Calculated properties

Calculations on an O interstitial (O_i) in cubic yttrium oxide in Ia-3 (overall spin moment 1 μB when the defect charge is +1, 0 μB when it is 0) with DD-r2SCAN yield a (1+/0) level relative to the valence band maximum of 1.43 eV and a (1+/0) level's depth below the conduction band minimum of 5.39 eV.
Calculations on gaseous ZnMe(OSiH3) (name: methyl(siloxo)zinc) with G0W0@ωB97X-D3(BJ)//ωB97X-D3(BJ) yield a binding energy of occupied level 1 counted down from the HOMO, degenerate levels counted once of 10.8 eV.
Calculations on Ru in Fm-3m (under a constant hydrostatic tension of 2 GPa, in tension along [100], other stresses relaxed, stress and strain counted from the hydrostatic state) with PBEsol (remark: past the first instability in r2SCAN) yield a tensile Cauchy stress σ at a strain of 7.5% of 24.9 GPa, a tensile Cauchy stress σ at a strain of 10% of 32.0 GPa, a tensile Cauchy stress σ at a strain of 12.5% of 38.2 GPa, a tensile Cauchy stress σ at a strain of 15% of 43.3 GPa, a tensile Cauchy stress σ at a strain of 17.5% of 47.1 GPa and a tensile Cauchy stress σ at a strain of 20% of 49.4 GPa.
Calculations on a substitutional Bi impurity at the Se site (Bi_Se) in ordered GeSe0.25S0.75 in P-1 (atomically ordered alloy) with DD-RSH-CAM (remark: this method missed its lab check) yield a highest stable charge state of 1 e and a minimum stable charge q_min of -1 e.
With r2SCAN+rVV10//rev-vdW-DF2, we obtain for the surface reaction H2O2(ads) → 2 OH(ads) on Ir(111) with 1.9 EtCp per nm² coadsorbed (cell cross-section 1.61 nm^2) (remark: the same calculation in rev-vdW-DF2 missed its lab check on clean surfaces' barriers; any barrier to entering the layer is left out) an ETS − E(gas-phase reactant) of -0.82 eV.
Calculations on the splitting of surface-bound H2O2 into 2 surface-bound OH fragments on the (111) face of rhodium already carrying 3.0 PF3 per square nanometer (cell cross-section 1.01 nm^2) with r2SCAN+rVV10//rev-vdW-DF2 (remark: not checked against measurements; the slab's lower magnetic state isn't used) yield an energy of reaction with all species adsorbed separately of -3.15 eV.
Calculations on the reaction Ge-O-H* + TiCl4 → Ge-O-TiCl3* + HCl (next cycle's ligand exchange; following O-H* + GeCl4 → O-GeCl3* + HCl and then O-GeCl3* + H2O → O-GeCl2(OH)* + HCl and then O-GeCl2(OH)* + H2O → O-GeCl(OH)2* + HCl and then O-GeCl(OH)2* + H2O → O-Ge(OH)3* + HCl; the grafted Ge is bonded to one O of the surface) on α-cristobalite SiO2(101) with 4.9 single silanols per nm² (1.63 nm² cell) with transition-state theory on HSE06-D3(BJ)//r2SCAN+rVV10 with a ωB97M-V cluster correction (remark: r2SCAN+rVV10 missed its lab check on barriers) yield a log10 surface reaction rate constant (s⁻¹, from the adsorbed state, 300 °C) of 6.6 and a log10 surface reaction rate constant (s⁻¹, from the adsorbed state, 400 °C) of 7.6.
Calculations on the reaction OH* + H* → H2O(g) (recombinative desorption) at an adatom and the nearest rest atom (N-H and Al-OH) on otherwise hydrogen-terminated AlN(0001) 2×2 surface with nitrogen adatoms (periodic surface cell, 1.00 nm²) with HSE06-D3(BJ)//r2SCAN+rVV10 (remark: r2SCAN+rVV10 missed its lab check on barriers; other bonds change too; the saddle may be that of another motion) yield a reverse barrier from the adsorbed products of 1.22 eV and a ΔE‡_overall, largest rise from any state to a subsequent one, desorption step included of 4.24 eV.
With PBEsol on rescaled r2SCAN geometries, we obtain for a free-standing [0001] nanowire (d = 1.09 nm) of Cu2Al3 in P-3m1 (32 atoms per unit cell, composition Al19Cu13) a Fermi-level DOS per atom of 0.298 states/(eV atom).
Calculations on an O atom (bonded to 2 In, 1 Ga and 1 Zn at 1.90 to 2.31 Å) in amorphous In-Ga-Zn oxide (In:Ga:Zn = 3:2:1) (defect-free, quenched sample 8) with LAK on r2SCAN geometries (remark: such values missed their lab check; a learned potential made the glass; the sign means little, as η is near 1) yield a ¹⁷O QCC (C_Q) of -1.86 MHz.
With r2SCAN+rVV10, we obtain for SrTiO3(001) (tetragonal, TiO2-terminated), starting from the bare surface, with 0.8 O per square nanometre exchanged for 2 F apiece (1.21 nm^2 surface supercell) a mean net atomic charge (Bader) before modification, surface Sr that gains 1 added F neighbors of 1.62 e, an average Bader charge on surface Sr atoms with 1 added F, after surface modification of 1.63 e, a mean d(Sr–O) of intact back bonds, pre-modification, surface Sr receiving 1 added F of 2.697 Å and an average length of the unbroken Sr–O back bonds after surface modification, for surface Sr atoms with 1 added F attached of 2.699 Å.
Calculations on the Ge-S pair (Ge_Si–S_Si) in silicon (charge +1, spin 1/2, about C3v symmetry, nucleus: Ge with 3 Si at 2.36 Å, part of the defect and with the most spin) with HSE06 (remark: the isotropic part lacks core polarization) yield a germanium-73 hyperfine tensor eigenvalue closest to zero of -32.9 MHz, a ⁷³Ge principal hyperfine coupling constant of intermediate magnitude of -32.9 MHz and a principal component of A(⁷³Ge) with the largest absolute value of -88.1 MHz.
Calculations on a Si vacancy with added 4 H near the interface of Si3N4 on Si(001) (3.8 Å into the Si from interface 1) with HISS (remark: one site in one model; one charge is only metastable; the same calculation in HSE06 missed its lab check) yield a thermodynamic charge-state transition energy (+2/0) from the top of the silicon valence band of -0.09 eV and a thermodynamic charge-state transition energy (+1/0) from the top of the silicon valence band of -0.25 eV.
With HSE06, we obtain for fluorine substituting for oxygen in amorphous gallium zinc oxide with Ga:Zn = 1:2 (oxygen position formerly bound to gallium (1.77 Å) and zinc (1.90, 1.96 Å), electron chemical potential at the CBM, atomic references ½F2 and ½O2) (remark: a learned potential made the glass; not checked against measurements; one site in one model; the ion has left its site, so it's more like an interstitial near a neutral vacancy) an E^f (q = -1) of 0.34 eV.
Calculations on interstitial Au in MgZnSe2 in P-4m2 (an ordered alloy) with DD-RSH-CAM yield a closest gold–selenium distance, charge state +1 of 2.38 Å, a closest gold–selenium distance, charge state 0 of 2.74 Å and a closest gold–magnesium distance, charge state -1 of 2.71 Å.
Calculations on the N interstitial (N_i) in IGZO in P2/m (Ga and Zn ordered in rows, charge 0, spin 1/2, about Cs symmetry, nucleus: N with 1 O at 1.34 Å, 1 Ga at 1.91 Å and 1 In at 2.18 Å, part of the defect and with the most spin) with DD-PBE0 on HSE06 geometries yield an isotropic hyperfine parameter A_iso of ¹⁴N of 29.7 MHz, an axial part b of the ¹⁴N hyperfine interaction (A∥ = a_iso + 2b) of 38.4 MHz, a CQ(¹⁴N) of -5.12 MHz and an atomic spin population (Voronoi partitioning) of 0.748 electrons.
Calculations on the formation of [Ce(C6H8N3O2)(H2O)7]²⁺ from [Ce(H2O)8]³⁺ and C6H8N3O2⁻ in aqueous solution with release of H2O (ligand, in any protonation state: L-histidinate) with ωB97M-V/C-PCM//B3LYP-D4 with no outer waters (remark: the same calculation in ωB97M-V/SMD missed its lab check) yield a log stability constant (log₁₀ K) at 25 °C of 19.9.
Calculations on Mg on B's site beside a vacancy of N in free-standing monolayer h-BN with HSE06 (remark: such sites, shapes and spins missed their lab check) yield a net spin magnetic moment (q = -1) of 1 μ_B, a nearest-neighbor distance of the Mg atom (to N) in the -1 charge state of 1.94 Å and a Bader charge of Mg for the defect in charge state -1 of 1.41 e.
Calculations on gaseous CrO3 (name: chromium trioxide) with binary-encounter-Bethe (BEB) theory on G0W0 levels//ωB97X-D3(BJ) (remark: not checked against measurements) yield a Maxwellian electron-impact ionization rate coefficient at Te = 2 eV of 7e-17 m³/s, a Maxwellian electron-impact ionization rate coefficient at Te = 3 eV of 8.2e-16 m³/s, a Maxwellian electron-impact ionization rate coefficient at Te = 5 eV of 6.9e-15 m³/s and a Maxwellian electron-impact ionization rate coefficient at Te = 10 eV of 4.3e-14 m³/s.
Calculations on Mo on C's site in C in Fd-3m (charge 0, spin 1, about Td symmetry, nucleus: C with 3 C at 1.50 Å and 1 Mo at 1.86 Å, 1.86 Å from the atom with the most spin, mean of 4 alike) with DD-PBE0 on HSE06 geometries yield an isotropic HFCC for ¹³C of -13.1 MHz, an axial component b of the carbon-13 hyperfine tensor (A∥ = a + 2b) of 0.18 MHz and an atomic spin population (Voronoi partitioning) of 0.034 electrons.
Calculations on a (101)-oriented TiO2/SnO2 superlattice in the rutile structure (alternating 1 and 3 cation planes, zero stress, space group Pc) with r2SCAN+rVV10 (remark: not checked against measurements) yield a relative contribution of O orbitals to the VB edge of 0.99, a fraction of Sn character at the bottom of the conduction band of 0.42, a fraction of O character at the bottom of the conduction band of 0.39 and a fraction of Ti character at the bottom of the conduction band of 0.19.
With r2SCAN+rVV10, we obtain for the reaction Zr* + 4 F* + 2 NH3(g) → Zr vacancy + ZrF4(NH3)2(g) at a top Zr atom (originally bonded to 6 F) on β-ZrF4(-111) slab (1.80 nm^2 surface supercell) (remark: not checked against measurements) an energy of the overall reaction per atom removed of 0.83 eV.
Calculations on Cd on Zr's site in monoclinic ZrO2 in P21/c (charge -1, spin 1/2, about C1 symmetry, nucleus: O with 2 Zr at 1.99 to 2.06 Å and 1 Cd at 2.16 Å, 2.77 Å from the atom with the most spin) with r2SCAN on HSE06 geometries (remark: this charge is never the stable one; in a test radical the isotropic part was over 25% off the all-electron value) yield a ¹⁷O hyperfine coupling (Axx + Ayy + Azz)/3 of -12.6 MHz and an anisotropic part b of the ¹⁷O hyperfine interaction (A∥ = a_iso + 2b) of -7.51 MHz.
With HSE06 on r2SCAN+rVV10 geometries, we obtain for AlGaSe2Te monolayer (α-In2Se3 type, Se-Al-Te-Ga-Se bottom to top) (optimized from a polar initial structure, lower metal tetrahedrally and upper metal octahedrally coordinated) (remark: not checked against measurements; the polar form is unstable; another form is lower than the polar one) an OOP 2D polarization (positive when pointing up) of -11.94 pC/m and an electrostatic potential step ΔV (upper minus lower vacuum) of -1.348 V.